Task: estimate the DFT-r2SCAN result for rhombohedral La$_2$MgNi$_9$ [#160].
Answer: V/N 14 Å³ per atom